DFT results

With HSE06 hybrid DFT, we obtain for the neutral calcium vacancy (next to 3 Ca, 1 La and 12 Ni) in Ni₈LaCa₃ [R3m] (36-atom supercell) a density of states within about 0.4 eV of the Fermi level of 0.425 states/eV per atom.

With r2SCAN-L, we obtain for a neutral Ir-on-V antisite in Y2VIr3 [R-3m] (24-atom cell) a density of states within about 0.4 eV of the Fermi level of 0.666 states/eV per atom.

Calculations on Zn₅Pd₆Mg [Cmmm] with BEEF-vdW yield a density of states within about 0.4 eV of the Fermi level of 0.267 states/eV per atom.

Calculations on Cu₂Co₅ [C2/m] with vdW-DF-C09 yield a density of states within about 0.4 eV of the Fermi level of 0.997 states/eV per atom, a spin polarisation near the Fermi level of -55.80 % and a largest spin moment on one atom of 1.521 μB.

With r2SCAN meta-GGA, we obtain for the neutral ruthenium vacancy in Ir₃RuSc₄ [I4/mmm] (32-atom supercell) a density of states within about 0.4 eV of the Fermi level of 0.318 states/eV per atom.

With r2SCAN meta-GGA, we obtain for Au₅Pd₅Sr₂ [Pmmm] a density of states within about 0.4 eV of the Fermi level of 0.417 states/eV per atom.

Calculations on a substitutional chlorine impurity at the sulfur site in ZnSc₄S₂ [P2₁/m] (substituted fraction x = 1/8) with DFT (PBEsol) yield a density of states within about 0.4 eV of the Fermi level of 0.677 states/eV per atom.

Calculations on a substitutional niobium impurity at the copper site in theta-CuAl₂ [I4/mcm] (12.5% Nb doping) with HSE06 hybrid DFT yield a density of states within about 0.4 eV of the Fermi level of 0.323 states/eV per atom.

With r2SCAN meta-GGA, we obtain for a neutral indium-on-tin antisite defect (5-fold site) in Sn₃InRh₄La₂ [P4̄m2] (30-atom supercell) a density of states within about 0.4 eV of the Fermi level of 0.656 states/eV per atom.

With rev-vdW-DF2, we obtain for a substitutional bismuth impurity at the arsenic site (4-fold site) in Pd₄La₂As₃Te [P4̄m2] (16.7% Bi doping) a density of states within about 0.4 eV of the Fermi level of 0.445 states/eV per atom.

With r2SCAN meta-GGA, we obtain for BiMgBa₂O₆ [Fm3̄m] a density of states within about 0.4 eV of the Fermi level of 0.735 states/eV per atom.

Calculations on a substitutional molybdenum impurity at the titanium site (site 2 of 3) in Al₂WTi₃C₂ [P3m1] (substituted fraction x = 1/12) with DFT (PBEsol) yield a density of states within about 0.4 eV of the Fermi level of 0.423 states/eV per atom.

Calculations on InZnAu₁₄ [P4/mmm] with HSE06 hybrid DFT yield a density of states within about 0.4 eV of the Fermi level of 0.258 states/eV per atom.

With r2SCAN meta-GGA, we obtain for Fe substituting for Co in C15 HfCo2 [Fd-3m] (1 in 16) a density of states within about 0.4 eV of the Fermi level of 0.752 states/eV per atom, a spin polarisation near the Fermi level of -27.94 %, a net spin moment of the cell of 17.29 μB and a largest spin moment on one atom of 2.450 μB.

Calculations on Pd₂Si (palladium silicide) [Fm3̄m] with HSE06 hybrid DFT yield a density of states within about 0.4 eV of the Fermi level of 0.417 states/eV per atom.

With r2SCAN meta-GGA, we obtain for Li9Mg2CoO3 [P-3m1] (remark: doubtful: the run may have ended in a false, metastable or unconverged electronic or spin state) a density of states within about 0.4 eV of the Fermi level of 0.357 states/eV per atom, a spin polarisation near the Fermi level of -51.97 % and an energy of mixing from Li3MgO and Li3CoO in the Pm-3m structure of -6.678 meV/atom.

Calculations on In₂CuNiPd [P3m1] with r2SCAN+rVV10 yield a density of states within about 0.4 eV of the Fermi level of 0.447 states/eV per atom.

With optPBE-vdW, we obtain for Au5Cu4Al [P4/mmm] a density of states within about 0.4 eV of the Fermi level of 0.286 states/eV per atom.

With HSE06 hybrid DFT, we obtain for a substitutional selenium impurity at the sulfur site (next to 2 Ag and 2 As) in Ag₂AsS₃ [Cm] (substituted fraction x = 1/15) a density of states within about 0.4 eV of the Fermi level of 0.106 states/eV per atom.

With HSE06 hybrid DFT, we obtain for a substitutional cobalt impurity at the manganese site in AlMnNb₆ [Pm3̄] (substituted fraction x = 1/4) a density of states within about 0.4 eV of the Fermi level of 0.513 states/eV per atom.

With r2SCAN meta-GGA, we obtain for the neutral zinc vacancy (5-fold site) in Zn₅AuY₂ [P2₁/m] (32-atom supercell) a density of states within about 0.4 eV of the Fermi level of 0.516 states/eV per atom.

With DFT (PBEsol), we obtain for a neutral aluminum-on-titanium antisite defect in AlPt₂Ti [P4/mmm] (48-atom supercell at -1% (001) epitaxial strain) a density of states within about 0.4 eV of the Fermi level of 0.655 states/eV per atom.

With optB88-vdW, we obtain for the neutral carbon vacancy (site 3 of 3) in Nb₂Ta₃TiC₃ [P3m1] (36-atom supercell) a density of states within about 0.4 eV of the Fermi level of 0.540 states/eV per atom.

With r2SCAN meta-GGA, we obtain for a substitutional gold impurity at the ruthenium site (site 4 of 4) in RhRu₄ [P3̄m1] (4.17% Au doping) a density of states within about 0.4 eV of the Fermi level of 0.908 states/eV per atom.